DFT results

sellaite (MgF₂), C_{Mg} defect by r²SCAN (remark: the spin is unsure) -> local magnetic moment on the C atom in charge state -1, within its PAW sphere 0.44 Bohr magnetons, local magnetic moment on the C atom in charge state -2, within its PAW sphere 0.81 Bohr magnetons
bilayer of GaSe-type GaInSe2 (Se-In-Ga-Se from the bottom) on GaSe-type GaInSe2 (Se-Ga-In-Se from the bottom) sliding from AbbA BccB to AbbA CaaC stacking, stacking listed bottom to top, anions in uppercase by r2SCAN+rVV10 (remark: not checked against measurements) -> shear domain wall energy (Frenkel-Kontorova model) 0.631 eV/nm, Frenkel-Kontorova tensile soliton energy 1.042 eV/nm, Frenkel–Kontorova width of a tensile-type domain wall 6.89 nm
4H-SiC, Pd_{Si} defect, 4H polytype, charge -1, spin 3/2, on the hexagonal site of Si, about C3v symmetry, nucleus: Si with 4 C at 1.83 to 1.90 Å, 3.09 Å from the atom with the most spin, mean of 6 alike by r2SCAN on HSE06 geometries (remark: the isotropic part lacks core polarization) -> A_iso(²⁹Si) 0.87 MHz, axial spin-dipolar term b of the ²⁹Si A-tensor (A∥ = a_iso + 2b) -0.22 MHz
polar Pca2_1 HfO₂(001) slab between the (0001) faces of two ruthenium electrodes shorted together, 8 cation planes thick, hcp Ru strained to fit the film, abrupt single-domain model, polarization counted from cubic fluorite, polarized from bottom to top, with one O moved from the film's outermost layer into the electrode at the bottom interface, one per 79 Å², neutral cell, planes counted from the interface that the polarization points away from by r2SCAN+rVV10 (remark: not checked against measurements; the electrode is strained by up to 6.4%; the moved atom left the layer that it was put in) -> defect-induced band shift in cation layer 7 with respect to the Fermi level -0.02 eV, defect-induced band shift in cation layer 8 with respect to the Fermi level 0.00 eV
interstitial H near the HfO₂/In-terminated InAs(001) interface, 7.1 Å into the InAs from interface 2, the lower cation-terminated (001) face of InAs against HfO2, bonded to 1 As at charge +1, bonded to 1 In at charge -1 by TASK (remark: one site in one model; shallow levels aren't counted; its depth differs with its charge) -> stable charge state across the InAs band gap 1 e
S solute at the (101̄3)[12̄10] symmetrical tilt grain boundary in hcp Ru, solute coverage of one atom per 0.67 nm² by r²SCAN (remark: this method missed its lab check) -> impurity segregation energy from substitutional solution in bulk ruthenium, energetically most favourable site (negative if bound) -1.39 eV
uncovered, distorted (100) face of TaN in its cubic phase, Si atom (bonded to 3 H and Si) of intact adsorbed Si2H6, coverage 0.65 × 10¹⁴ cm⁻² by PBEsol ΔSCF on r2SCAN+rVV10 geometries (remark: not checked against measurements; the thin slab distorts; the surface is metastable, as it has a lower form; the slab is probably too thin, so it may be 0.4 eV off; at best metastable, as a reacted form is lower) -> Si 2p3/2 binding energy shift with respect to Si bound to 3 H and another Si in gaseous Si₂H₆ (adsorbate-free surface's work function added) -2.52 eV
Ni₃Si (Pm3̄m), vacancy-mediated zinc diffusion, substitutional on the Ni site, paired with a Ni vacancy, chemical potentials limited by the elemental phases or spontaneous vacancy formation, competing compounds neglected by r²SCAN (remark: this method missed its lab check; an upper bound; diffusion in real samples may be far faster) -> activation energy of diffusion with equilibrium vacancies, Ni-rich 2.53 eV, activation energy of diffusion with equilibrium vacancies, Si-rich 1.95 eV
Si₀.₇₅Ge₀.₂₅(001) channel strained to Si with HfO₂/SiO₂ as gate dielectric, O atom (bonded to 2 Si at 1.61 to 1.64 Å with an angle of 158°; 2.2 Å from the defect's centre; at the Si0.75Ge0.25/SiO2 interface at the channel's lower face) at a Si dangling bond (backed by two Ge and one O) with added S (charge -1; 0.9 Å into the amorphous SiO2 from the Si0.75Ge0.25/SiO2 interface at the channel's lower face) in a stack by PBEsol ΔSCF on HSE06 geometries (remark: atoms' shifts narrowly missed their lab check; one small model of the interface; the alloy is an ordered stand-in) -> defect-induced shift in the O 1s binding energy of the same atom -0.49 eV, initial-state O 1s binding energy shift relative to the same atom in the defect-free structure -0.44 eV, final-state component of the O 1s CLS vs. the same atom in the defect-free cell -0.05 eV
a single In adatom on Si(111), with one Cl on each top Si atom by rev-vdW-DF2 (remark: the same calculation in r2SCAN+rVV10 missed its lab check on barriers) -> adatom migration barrier for hopping in the most favourable direction 0.113 eV
HfO2/SiO2 on Si(001), Si atom (bonded to 3 O at 1.61 to 1.63 Å and 1 Si at 2.38 Å; 1.3 Å from the defect's centre; 2.3 Å into the amorphous SiO2 from the SiO2/HfO2 interface nearest the channel's upper face) at an O vacancy (charge 0; 2.1 Å into the amorphous SiO2 from the SiO2/HfO2 interface nearest the channel's upper face) in a stack by HSE06 (remark: one small model of the interface) -> q_IAO(Si) in the ground state 1.43 e
a-InZnO (In:Zn = 5:1), In atom (bonded to 6 O at 2.11 to 2.30 Å), non-defective cell, melt-quench realization 4 by r²SCAN (remark: such values missed their lab check, which had only other elements; a learned potential made the glass) -> C_Q(¹¹⁵In) 204 MHz, EFG asymmetry parameter η 0.58